Calculations on a B_C center in C (No. 227) (1E20 defects/cc, defect charge -1, free-carrier scattering off) with HSE06 (partly with r²SCAN force constants) + T-matrix and Boltzmann transport (remark: the same calculation in r2SCAN missed its lab check on dopants that give free carriers) yield a mean rate of pure mass-difference scattering of phonons by defects at 4 THz of 0.00040 ns⁻¹, a mean rate of pure mass-difference scattering of phonons by defects at 6 THz of 0.0021 ns⁻¹, a mean rate of pure mass-difference scattering of phonons by defects at 8 THz of 0.0070 ns⁻¹, a mean rate of pure mass-difference scattering of phonons by defects at 12 THz of 0.042 ns⁻¹, a mean rate of pure mass-difference scattering of phonons by defects at 16 THz of 0.20 ns⁻¹ and a mean rate of pure mass-difference scattering of phonons by defects at 24 THz of 0.95 ns⁻¹.
With HSE06 (partly with r²SCAN force constants) + T-matrix and Boltzmann transport, we obtain for a Sb_Al center in alpha-Al2O3 (1E20 defects/cc, defect charge +2, free-carrier scattering off) (remark: the same calculation in r2SCAN missed its lab check on dopants that give free carriers) a mean rate of pure mass-difference scattering of phonons by defects at 2 THz of 1.3 ns⁻¹, a mean rate of pure mass-difference scattering of phonons by defects at 3 THz of 12 ns⁻¹, a mean rate of pure mass-difference scattering of phonons by defects at 4 THz of 110 ns⁻¹, a mean rate of pure mass-difference scattering of phonons by defects at 6 THz of 140 ns⁻¹, a mean rate of pure mass-difference scattering of phonons by defects at 8 THz of 75 ns⁻¹ and a mean rate of pure mass-difference scattering of phonons by defects at 12 THz of 41 ns⁻¹.
Calculations on a C_P center in c-BP (1E20 defects/cc, defect charge -1, free-carrier scattering off) with HSE06 (partly with r²SCAN force constants) + T-matrix and Boltzmann transport (remark: the same calculation in r2SCAN missed its lab check on dopants that give free carriers; from a small supercell, whose images affect the defect strongly) yield a mean rate of pure mass-difference scattering of phonons by defects at 1.5 THz of 0.012 ns⁻¹, a mean rate of pure mass-difference scattering of phonons by defects at 2 THz of 0.039 ns⁻¹, a mean rate of pure mass-difference scattering of phonons by defects at 3 THz of 0.20 ns⁻¹, a mean rate of pure mass-difference scattering of phonons by defects at 4 THz of 0.62 ns⁻¹, a mean rate of pure mass-difference scattering of phonons by defects at 6 THz of 3.5 ns⁻¹ and a mean rate of pure mass-difference scattering of phonons by defects at 8 THz of 16 ns⁻¹.
With r²SCAN + T-matrix and Boltzmann transport, we obtain for a Mn_Si center in Si-I (1×10^20 uncharged defects per cm³, each with 3 unpaired electrons) (remark: this method missed its lab check; leaves out scattering by the defect's spin or reorientation; rough, as its electronic state depends on the k-points; sensitive to a small gap between the defect's levels) a mean rate of pure mass-difference scattering of phonons by defects at 1 THz of 0.025 ns⁻¹, a mean rate of pure mass-difference scattering of phonons by defects at 1.5 THz of 0.15 ns⁻¹, a mean rate of pure mass-difference scattering of phonons by defects at 2 THz of 0.57 ns⁻¹, a mean rate of pure mass-difference scattering of phonons by defects at 3 THz of 7.3 ns⁻¹, a mean rate of pure mass-difference scattering of phonons by defects at 4 THz of 40 ns⁻¹ and a mean rate of pure mass-difference scattering of phonons by defects at 6 THz of 23 ns⁻¹.
Calculations on a Si_Ga center in β-Ga2O3 (Ga tetrahedral site, q = +1, defect density 1e20 cm⁻³, without phonon–carrier scattering) with HSE06 (partly with r²SCAN force constants) + T-matrix and Boltzmann transport (remark: the same calculation in r2SCAN missed its lab check on dopants that give free carriers) yield a mean rate of pure mass-difference scattering of phonons by defects at 1.5 THz of 0.13 ns⁻¹, a mean rate of pure mass-difference scattering of phonons by defects at 2 THz of 0.49 ns⁻¹, a mean rate of pure mass-difference scattering of phonons by defects at 3 THz of 2.1 ns⁻¹, a mean rate of pure mass-difference scattering of phonons by defects at 4 THz of 9.9 ns⁻¹ and a mean rate of pure mass-difference scattering of phonons by defects at 6 THz of 36 ns⁻¹.
With PBEsol (partly with r²SCAN force constants) + T-matrix and Boltzmann transport, we obtain for a P_Ga center in zinc-blende GaAs (No. 216) (1E20 defects/cc, defect charge +2, free-carrier scattering off) (remark: the same calculation in r2SCAN missed its lab check on dopants that give free carriers) a mean rate of pure mass-difference scattering of phonons by defects at 0.5 THz of 0.0041 ns⁻¹, a mean rate of pure mass-difference scattering of phonons by defects at 1 THz of 0.078 ns⁻¹, a mean rate of pure mass-difference scattering of phonons by defects at 1.5 THz of 0.61 ns⁻¹, a mean rate of pure mass-difference scattering of phonons by defects at 2 THz of 3.9 ns⁻¹, a mean rate of pure mass-difference scattering of phonons by defects at 3 THz of 22 ns⁻¹ and a mean rate of pure mass-difference scattering of phonons by defects at 4 THz of 3.2 ns⁻¹.
With r²SCAN + T-matrix and Boltzmann transport, we obtain for a Hf_Ga center in ZnInGaO4 (No. 160) (modeled as ordered, q = +1 defects at 1E20/cm³, no phonon scattering by electrons or holes) (remark: this method missed its lab check on dopants that give free carriers; the real, disordered material conducts heat much less well) a mean rate of pure mass-difference scattering of phonons by defects at 0.5 THz of 0.014 ns⁻¹, a mean rate of pure mass-difference scattering of phonons by defects at 1 THz of 0.25 ns⁻¹, a mean rate of pure mass-difference scattering of phonons by defects at 1.5 THz of 1.6 ns⁻¹, a mean rate of pure mass-difference scattering of phonons by defects at 2 THz of 6.3 ns⁻¹, a mean rate of pure mass-difference scattering of phonons by defects at 3 THz of 14 ns⁻¹ and a mean rate of pure mass-difference scattering of phonons by defects at 4 THz of 45 ns⁻¹.
With HSE06 (partly with r²SCAN force constants) + T-matrix and Boltzmann transport, we obtain for Co on B's site in cubic BAs (F-43m) (charge -1, 3 unpaired electrons, no free-carrier scattering, 1e20 defects/cm³) (remark: the same calculation in r2SCAN missed its lab check on dopants that give free carriers; leaves out scattering by the defect's spin or reorientation; from a small supercell, whose images affect the defect strongly) a mean rate of pure mass-difference scattering of phonons by defects at 1.5 THz of 0.098 ns⁻¹, a mean rate of pure mass-difference scattering of phonons by defects at 2 THz of 0.35 ns⁻¹, a mean rate of pure mass-difference scattering of phonons by defects at 3 THz of 2.7 ns⁻¹, a mean rate of pure mass-difference scattering of phonons by defects at 4 THz of 19 ns⁻¹, a mean rate of pure mass-difference scattering of phonons by defects at 6 THz of 19 ns⁻¹ and a mean rate of pure mass-difference scattering of phonons by defects at 8 THz of 8.5 ns⁻¹.
With r²SCAN + T-matrix and Boltzmann transport, we obtain for a Be_Zn center in wurtzite ZnO (electrically neutral, 1x10^20 defects/cc) (remark: this method missed its lab check) a mean rate of pure mass-difference scattering of phonons by defects at 1.5 THz of 0.56 ns⁻¹, a mean rate of pure mass-difference scattering of phonons by defects at 2 THz of 1.6 ns⁻¹, a mean rate of pure mass-difference scattering of phonons by defects at 3 THz of 12 ns⁻¹ and a mean rate of pure mass-difference scattering of phonons by defects at 4 THz of 32 ns⁻¹.
With r²SCAN + T-matrix and Boltzmann transport, we obtain for a Ge_Al center in AlSb (No. 216) (1E20 defects/cc, defect charge +1, free-carrier scattering off) (remark: this method missed its lab check on dopants that give free carriers) a mean rate of pure mass-difference scattering of phonons by defects at 0.5 THz of 0.0099 ns⁻¹, a mean rate of pure mass-difference scattering of phonons by defects at 1 THz of 0.23 ns⁻¹, a mean rate of pure mass-difference scattering of phonons by defects at 1.5 THz of 3.4 ns⁻¹, a mean rate of pure mass-difference scattering of phonons by defects at 2 THz of 12 ns⁻¹ and a mean rate of pure mass-difference scattering of phonons by defects at 3 THz of 7.0 ns⁻¹.
With PBEsol (partly with r²SCAN force constants) + T-matrix and Boltzmann transport, we obtain for Te on C's site in 4H-SiC (P63mc) (4H polytype, quasi-cubic (k) C site, neutral, 1e20 defects/cm³) (remark: the same calculation in r2SCAN missed its lab check; from a small supercell, whose images affect the defect strongly) a mean rate of pure mass-difference scattering of phonons by defects at 2 THz of 1.9 ns⁻¹, a mean rate of pure mass-difference scattering of phonons by defects at 3 THz of 18 ns⁻¹, a mean rate of pure mass-difference scattering of phonons by defects at 4 THz of 170 ns⁻¹, a mean rate of pure mass-difference scattering of phonons by defects at 6 THz of 200 ns⁻¹, a mean rate of pure mass-difference scattering of phonons by defects at 8 THz of 67 ns⁻¹ and a mean rate of pure mass-difference scattering of phonons by defects at 12 THz of 81 ns⁻¹.
Calculations on Pd on In's site in bixbyite In2O3 (Ia-3) (S6-symmetric In site, charge +1, no free-carrier scattering, 1e20 defects/cm³) with HSE06 (partly with r²SCAN force constants) + T-matrix and Boltzmann transport (remark: the same calculation in r2SCAN missed its lab check on dopants that give free carriers) yield a mean rate of pure mass-difference scattering of phonons by defects at 0.5 THz of 7.9e-05 ns⁻¹, a mean rate of pure mass-difference scattering of phonons by defects at 1 THz of 0.0013 ns⁻¹, a mean rate of pure mass-difference scattering of phonons by defects at 1.5 THz of 0.0070 ns⁻¹, a mean rate of pure mass-difference scattering of phonons by defects at 2 THz of 0.027 ns⁻¹, a mean rate of pure mass-difference scattering of phonons by defects at 3 THz of 0.43 ns⁻¹ and a mean rate of pure mass-difference scattering of phonons by defects at 4 THz of 0.58 ns⁻¹.
With HSE06 (partly with r²SCAN force constants) + T-matrix and Boltzmann transport, we obtain for a Fe_Al center in 2H-AlN (charge state +1, 4 unpaired electrons, free-carrier scattering neglected, defect concentration 1 × 10²⁰ cm⁻³) (remark: the same calculation in r2SCAN missed its lab check on dopants that give free carriers; leaves out scattering by the defect's spin or reorientation) a mean rate of pure mass-difference scattering of phonons by defects at 2 THz of 0.15 ns⁻¹, a mean rate of pure mass-difference scattering of phonons by defects at 3 THz of 0.90 ns⁻¹, a mean rate of pure mass-difference scattering of phonons by defects at 4 THz of 3.8 ns⁻¹, a mean rate of pure mass-difference scattering of phonons by defects at 6 THz of 56 ns⁻¹, a mean rate of pure mass-difference scattering of phonons by defects at 8 THz of 52 ns⁻¹ and a mean rate of pure mass-difference scattering of phonons by defects at 12 THz of 41 ns⁻¹.
Calculations on a N_O center in wurtzite BeO (No. 186) (charge 0, 1 unpaired e⁻, defect conc. 1E20/cm³) with PBEsol (partly with r²SCAN force constants) + T-matrix and Boltzmann transport (remark: the same calculation in r2SCAN missed its lab check; leaves out scattering by the defect's spin or reorientation) yield a mean rate of pure mass-difference scattering of phonons by defects at 3 THz of 0.0025 ns⁻¹, a mean rate of pure mass-difference scattering of phonons by defects at 4 THz of 0.0081 ns⁻¹, a mean rate of pure mass-difference scattering of phonons by defects at 6 THz of 0.043 ns⁻¹, a mean rate of pure mass-difference scattering of phonons by defects at 8 THz of 0.16 ns⁻¹, a mean rate of pure mass-difference scattering of phonons by defects at 12 THz of 1.3 ns⁻¹ and a mean rate of pure mass-difference scattering of phonons by defects at 16 THz of 1.8 ns⁻¹.
Calculations on a Sb_Al center in cubic AlAs (1E20 defects/cc, defect charge +2, free-carrier scattering off) with HSE06 (partly with r²SCAN force constants) + T-matrix and Boltzmann transport (remark: the same calculation in r2SCAN missed its lab check on dopants that give free carriers; from a small supercell, whose images affect the defect strongly) yield a mean rate of pure mass-difference scattering of phonons by defects at 0.5 THz of 0.027 ns⁻¹, a mean rate of pure mass-difference scattering of phonons by defects at 1 THz of 0.59 ns⁻¹, a mean rate of pure mass-difference scattering of phonons by defects at 1.5 THz of 5.7 ns⁻¹, a mean rate of pure mass-difference scattering of phonons by defects at 2 THz of 60 ns⁻¹, a mean rate of pure mass-difference scattering of phonons by defects at 3 THz of 43 ns⁻¹ and a mean rate of pure mass-difference scattering of phonons by defects at 4 THz of 31 ns⁻¹.
Calculations on a S_N center in β-Si3N4 (+1 charged defects on the threefold-axis N site (2c), 1×10^20 per cm³, phonon scattering by free carriers not included) with PBEsol (partly with r²SCAN force constants) + T-matrix and Boltzmann transport (remark: the same calculation in r2SCAN missed its lab check on dopants that give free carriers; this method makes the pure crystal's conductivity far too high) yield a mean rate of pure mass-difference scattering of phonons by defects at 2 THz of 0.068 ns⁻¹, a mean rate of pure mass-difference scattering of phonons by defects at 3 THz of 0.44 ns⁻¹, a mean rate of pure mass-difference scattering of phonons by defects at 4 THz of 1.0 ns⁻¹, a mean rate of pure mass-difference scattering of phonons by defects at 6 THz of 14 ns⁻¹, a mean rate of pure mass-difference scattering of phonons by defects at 8 THz of 39 ns⁻¹ and a mean rate of pure mass-difference scattering of phonons by defects at 12 THz of 27 ns⁻¹.
Calculations on an Ir_Ga center in wurtzite GaN (1E20 defects/cc, defect charge +2, free-carrier scattering off) with r²SCAN + T-matrix and Boltzmann transport (remark: this method missed its lab check on dopants that give free carriers) yield a mean rate of pure mass-difference scattering of phonons by defects at 1 THz of 0.16 ns⁻¹, a mean rate of pure mass-difference scattering of phonons by defects at 1.5 THz of 1.0 ns⁻¹, a mean rate of pure mass-difference scattering of phonons by defects at 2 THz of 4.7 ns⁻¹, a mean rate of pure mass-difference scattering of phonons by defects at 3 THz of 95 ns⁻¹, a mean rate of pure mass-difference scattering of phonons by defects at 4 THz of 77 ns⁻¹ and a mean rate of pure mass-difference scattering of phonons by defects at 6 THz of 33 ns⁻¹.
Calculations on a N_O center in rock-salt MgO (1E20 defects/cc, defect charge -1, free-carrier scattering off) with r²SCAN + T-matrix and Boltzmann transport (remark: this method missed its lab check on dopants that give free carriers) yield a mean rate of pure mass-difference scattering of phonons by defects at 2 THz of 0.00055 ns⁻¹, a mean rate of pure mass-difference scattering of phonons by defects at 3 THz of 0.0026 ns⁻¹, a mean rate of pure mass-difference scattering of phonons by defects at 4 THz of 0.0078 ns⁻¹, a mean rate of pure mass-difference scattering of phonons by defects at 6 THz of 0.033 ns⁻¹, a mean rate of pure mass-difference scattering of phonons by defects at 8 THz of 0.050 ns⁻¹ and a mean rate of pure mass-difference scattering of phonons by defects at 12 THz of 3.4 ns⁻¹.
Calculations on a Mg_In center in zinc-blende InP (1E20 defects/cc, defect charge -1, free-carrier scattering off) with r²SCAN + T-matrix and Boltzmann transport (remark: this method missed its lab check on dopants that give free carriers; the change in the bonds probably reaches beyond the atoms calculated) yield a mean rate of pure mass-difference scattering of phonons by defects at 0.5 THz of 0.030 ns⁻¹, a mean rate of pure mass-difference scattering of phonons by defects at 1 THz of 0.55 ns⁻¹, a mean rate of pure mass-difference scattering of phonons by defects at 1.5 THz of 3.6 ns⁻¹, a mean rate of pure mass-difference scattering of phonons by defects at 2 THz of 16 ns⁻¹ and a mean rate of pure mass-difference scattering of phonons by defects at 3 THz of 91 ns⁻¹.
Calculations on a Mo_Ga center in cubic GaP (charge state +1, 2 unpaired electrons, free-carrier scattering neglected, defect concentration 1 × 10²⁰ cm⁻³) with PBEsol (partly with r²SCAN force constants) + T-matrix and Boltzmann transport (remark: the same calculation in r2SCAN missed its lab check on dopants that give free carriers; leaves out scattering by the defect's spin or reorientation; from a small supercell, whose images affect the defect strongly) yield a mean rate of pure mass-difference scattering of phonons by defects at 0.5 THz of 0.0016 ns⁻¹, a mean rate of pure mass-difference scattering of phonons by defects at 1 THz of 0.032 ns⁻¹, a mean rate of pure mass-difference scattering of phonons by defects at 1.5 THz of 0.24 ns⁻¹, a mean rate of pure mass-difference scattering of phonons by defects at 2 THz of 1.8 ns⁻¹ and a mean rate of pure mass-difference scattering of phonons by defects at 3 THz of 11 ns⁻¹.
Calculations on a Hf_In center in ZB InAs (1E20 defects/cc, defect charge +1, free-carrier scattering off) with PBEsol (partly with r²SCAN force constants) + T-matrix and Boltzmann transport (remark: the same calculation in r2SCAN missed its lab check on dopants that give free carriers; the host's gap nearly or wholly closes in this functional) yield a mean rate of pure mass-difference scattering of phonons by defects at 0.5 THz of 0.027 ns⁻¹, a mean rate of pure mass-difference scattering of phonons by defects at 1 THz of 1.5 ns⁻¹, a mean rate of pure mass-difference scattering of phonons by defects at 1.5 THz of 12 ns⁻¹ and a mean rate of pure mass-difference scattering of phonons by defects at 2 THz of 7.3 ns⁻¹.
Calculations on a Cr_Ge center in zinc-blende Ge0.5Si0.5 (chemically ordered model, uncharged defects at 1E20/cm³, 2 unpaired e⁻ per defect) with PBEsol (partly with r²SCAN force constants) + T-matrix and Boltzmann transport (remark: the same calculation in r2SCAN missed its lab check; leaves out scattering by the defect's spin or reorientation; from a small supercell, whose images affect the defect strongly; the real, disordered material conducts heat much less well) yield a mean rate of pure mass-difference scattering of phonons by defects at 0.5 THz of 0.00096 ns⁻¹, a mean rate of pure mass-difference scattering of phonons by defects at 1 THz of 0.016 ns⁻¹, a mean rate of pure mass-difference scattering of phonons by defects at 1.5 THz of 0.097 ns⁻¹, a mean rate of pure mass-difference scattering of phonons by defects at 2 THz of 0.48 ns⁻¹, a mean rate of pure mass-difference scattering of phonons by defects at 3 THz of 7.0 ns⁻¹ and a mean rate of pure mass-difference scattering of phonons by defects at 4 THz of 12 ns⁻¹.
With r²SCAN + T-matrix and Boltzmann transport, we obtain for Fe on B's site in BN (F-43m) (neutral, 5 unpaired electrons, 1e20 defects/cm³) (remark: this method missed its lab check; leaves out scattering by the defect's spin or reorientation) a mean rate of pure mass-difference scattering of phonons by defects at 3 THz of 0.34 ns⁻¹, a mean rate of pure mass-difference scattering of phonons by defects at 4 THz of 1.3 ns⁻¹, a mean rate of pure mass-difference scattering of phonons by defects at 6 THz of 12 ns⁻¹, a mean rate of pure mass-difference scattering of phonons by defects at 8 THz of 120 ns⁻¹, a mean rate of pure mass-difference scattering of phonons by defects at 12 THz of 160 ns⁻¹ and a mean rate of pure mass-difference scattering of phonons by defects at 16 THz of 69 ns⁻¹.
With PBEsol (partly with r²SCAN force constants) + T-matrix and Boltzmann transport, we obtain for a Mg_Sn center in rutile SnO2 (1E20 defects/cc, defect charge -2, free-carrier scattering off) (remark: the same calculation in r2SCAN missed its lab check on dopants that give free carriers) a mean rate of pure mass-difference scattering of phonons by defects at 1.5 THz of 0.53 ns⁻¹, a mean rate of pure mass-difference scattering of phonons by defects at 2 THz of 1.7 ns⁻¹, a mean rate of pure mass-difference scattering of phonons by defects at 3 THz of 11 ns⁻¹, a mean rate of pure mass-difference scattering of phonons by defects at 4 THz of 36 ns⁻¹, a mean rate of pure mass-difference scattering of phonons by defects at 6 THz of 49 ns⁻¹ and a mean rate of pure mass-difference scattering of phonons by defects at 8 THz of 63 ns⁻¹.